At the binary-encounter-Bethe (BEB) theory on Hartree-Fock orbitals with an ωB97M-V threshold level, gaseous Si(vinyl)F2 (name: difluoro(vinyl)silicon) (remark: not checked against measurements) shows a total electron-impact ionization cross section at 70 eV of 8.66 Å², a total electron-impact ionization cross section at 100 eV of 8.74 Å², a total electron-impact ionization cross section at 200 eV of 7.34 Å², a total electron-impact ionization cross section at 500 eV of 4.52 Å² and a total electron-impact ionization cross section at 1000 eV of 2.80 Å². According to binary-encounter-Bethe (BEB) theory on Hartree-Fock orbitals with an ωB97M-V threshold, gaseous MoO2(NEtMe) (name: (ethylmethylamido)dioxomolybdenum) (remark: not checked against measurements; Hartree-Fock's electronic state may differ from DFT's) has a total electron-impact ionization cross section at 70 eV of 15.8 Å², a total electron-impact ionization cross section at 100 eV of 15.8 Å², a total electron-impact ionization cross section at 200 eV of 13.2 Å², a total electron-impact ionization cross section at 500 eV of 8.01 Å² and a total electron-impact ionization cross section at 1000 eV of 4.93 Å². According to binary-encounter-Bethe (BEB) theory on Hartree-Fock orbitals with an ωB97M-V threshold, gaseous SnCl(NH2) (name: amidochlorotin) (remark: not checked against measurements) has a total electron-impact ionization cross section at 70 eV of 9.80 Å², a total electron-impact ionization cross section at 100 eV of 9.25 Å², a total electron-impact ionization cross section at 200 eV of 7.03 Å², a total electron-impact ionization cross section at 500 eV of 3.98 Å² and a total electron-impact ionization cross section at 1000 eV of 2.38 Å². According to binary-encounter-Bethe (BEB) theory on Hartree-Fock orbitals with an ωB97M-V threshold, gaseous ZnCpCl (name: chloro(cyclopentadienyl)zinc) (remark: not checked against measurements) has a total electron-impact ionization cross section at 70 eV of 15.8 Å², a total electron-impact ionization cross section at 100 eV of 15.5 Å², a total electron-impact ionization cross section at 200 eV of 12.6 Å², a total electron-impact ionization cross section at 500 eV of 7.67 Å² and a total electron-impact ionization cross section at 1000 eV of 4.77 Å². At the binary-encounter-Bethe (BEB) theory on Hartree-Fock orbitals with an ωB97M-V threshold level, gaseous Et2S2 (name: diethyl disulfide) (remark: not checked against measurements) shows a total electron-impact ionization cross section at 70 eV of 18.2 Å², a total electron-impact ionization cross section at 100 eV of 17.4 Å², a total electron-impact ionization cross section at 200 eV of 13.5 Å², a total electron-impact ionization cross section at 500 eV of 7.71 Å² and a total electron-impact ionization cross section at 1000 eV of 4.63 Å². At the binary-encounter-Bethe (BEB) theory on Hartree-Fock orbitals with an ωB97M-V threshold level, gaseous VOCl (name: chlorooxovanadium) (remark: not checked against measurements; Hartree-Fock's electronic state may differ from DFT's) shows a total electron-impact ionization cross section at 70 eV of 7.69 Å², a total electron-impact ionization cross section at 100 eV of 7.66 Å², a total electron-impact ionization cross section at 200 eV of 6.37 Å², a total electron-impact ionization cross section at 500 eV of 3.91 Å² and a total electron-impact ionization cross section at 1000 eV of 2.41 Å². According to binary-encounter-Bethe (BEB) theory on Hartree-Fock orbitals with an ωB97M-V threshold, gaseous InMe2(acac) (name: (acetylacetonato)dimethylindium) (remark: not checked against measurements) has a total electron-impact ionization cross section at 70 eV of 23.2 Å², a total electron-impact ionization cross section at 100 eV of 23.0 Å², a total electron-impact ionization cross section at 200 eV of 18.9 Å², a total electron-impact ionization cross section at 500 eV of 11.4 Å² and a total electron-impact ionization cross section at 1000 eV of 7.04 Å². At the binary-encounter-Bethe (BEB) theory on Hartree-Fock orbitals with an ωB97M-V threshold level, gaseous BCl(PH3) (name: chloro(phosphine)boron) (remark: not checked against measurements; a ground state's spin is unsure) shows a total electron-impact ionization cross section at 70 eV of 10.1 Å², a total electron-impact ionization cross section at 100 eV of 9.44 Å², a total electron-impact ionization cross section at 200 eV of 7.09 Å², a total electron-impact ionization cross section at 500 eV of 3.98 Å² and a total electron-impact ionization cross section at 1000 eV of 2.37 Å². At the binary-encounter-Bethe (BEB) theory on Hartree-Fock orbitals with an ωB97M-V threshold level, gaseous Ge(vinyl)4 (name: tetravinylgermane) (remark: not checked against measurements) shows a total electron-impact ionization cross section at 70 eV of 22.7 Å², a total electron-impact ionization cross section at 100 eV of 21.8 Å², a total electron-impact ionization cross section at 200 eV of 17.0 Å², a total electron-impact ionization cross section at 500 eV of 9.80 Å² and a total electron-impact ionization cross section at 1000 eV of 5.90 Å². According to binary-encounter-Bethe (BEB) theory on Hartree-Fock orbitals with an ωB97M-V threshold, gaseous Hf(OMe)3(SMe) (name: (methanethiolato)trimethoxohafnium) (remark: not checked against measurements; Hartree-Fock's electronic state may differ from DFT's) has a total electron-impact ionization cross section at 70 eV of 23.0 Å², a total electron-impact ionization cross section at 100 eV of 22.6 Å², a total electron-impact ionization cross section at 200 eV of 18.3 Å², a total electron-impact ionization cross section at 500 eV of 10.9 Å² and a total electron-impact ionization cross section at 1000 eV of 6.67 Å². According to binary-encounter-Bethe (BEB) theory on Hartree-Fock orbitals with an ωB97M-V threshold, gaseous Ru(NH2)3 (name: triamidoruthenium) (remark: not checked against measurements; Hartree-Fock's electronic state may differ from DFT's) has a total electron-impact ionization cross section at 70 eV of 13.2 Å², a total electron-impact ionization cross section at 100 eV of 13.0 Å², a total electron-impact ionization cross section at 200 eV of 10.6 Å², a total electron-impact ionization cross section at 500 eV of 6.39 Å² and a total electron-impact ionization cross section at 1000 eV of 3.92 Å². At the binary-encounter-Bethe (BEB) theory on Hartree-Fock orbitals with an ωB97M-V threshold level, gaseous Sb2 (name: diantimony) (remark: not checked against measurements) shows a total electron-impact ionization cross section at 70 eV of 10.5 Å², a total electron-impact ionization cross section at 100 eV of 9.17 Å², a total electron-impact ionization cross section at 200 eV of 6.29 Å², a total electron-impact ionization cross section at 500 eV of 3.30 Å² and a total electron-impact ionization cross section at 1000 eV of 1.91 Å². At the binary-encounter-Bethe (BEB) theory on Hartree-Fock orbitals with an ωB97M-V threshold level, gaseous AlCl(OtBu) (name: (tert-butoxo)chloroaluminium) (remark: not checked against measurements) shows a total electron-impact ionization cross section at 70 eV of 17.5 Å², a total electron-impact ionization cross section at 100 eV of 17.0 Å², a total electron-impact ionization cross section at 200 eV of 13.5 Å², a total electron-impact ionization cross section at 500 eV of 7.87 Å² and a total electron-impact ionization cross section at 1000 eV of 4.76 Å². At the binary-encounter-Bethe (BEB) theory on Hartree-Fock orbitals with an ωB97M-V threshold level, gaseous RhH(OAc)2 (name: bis(acetato)hydridorhodium) (remark: not checked against measurements; Hartree-Fock's electronic state may differ from DFT's) shows a total electron-impact ionization cross section at 70 eV of 18.0 Å², a total electron-impact ionization cross section at 100 eV of 18.4 Å², a total electron-impact ionization cross section at 200 eV of 15.7 Å², a total electron-impact ionization cross section at 500 eV of 9.77 Å² and a total electron-impact ionization cross section at 1000 eV of 6.07 Å². At the binary-encounter-Bethe (BEB) theory on Hartree-Fock orbitals with an ωB97M-V threshold level, gaseous Ge(OH)(OtBu) (name: (tert-butoxo)(hydroxo)germanium) (remark: not checked against measurements) shows a total electron-impact ionization cross section at 70 eV of 16.2 Å², a total electron-impact ionization cross section at 100 eV of 16.1 Å², a total electron-impact ionization cross section at 200 eV of 13.0 Å², a total electron-impact ionization cross section at 500 eV of 7.73 Å² and a total electron-impact ionization cross section at 1000 eV of 4.71 Å². At the binary-encounter-Bethe (BEB) theory on Hartree-Fock orbitals with an ωB97M-V threshold level, gaseous SiPhF2 (name: difluoro(phenyl)silicon) (remark: not checked against measurements) shows a total electron-impact ionization cross section at 70 eV of 15.8 Å², a total electron-impact ionization cross section at 100 eV of 15.8 Å², a total electron-impact ionization cross section at 200 eV of 13.0 Å², a total electron-impact ionization cross section at 500 eV of 7.85 Å² and a total electron-impact ionization cross section at 1000 eV of 4.82 Å².